PBEsol on r2SCAN geometries gives Mg-for-W substitution in amorphous W$_{36}$Si$_{14}$N$_{50}$ (site-averaged) (remark: not checked against measurements; a learned potential made the glass; the glass settled further at some sites; sites were chosen for an easy hop of the host's atom) a barrier to hop into a neighbouring W vacancy of 0.85 eV.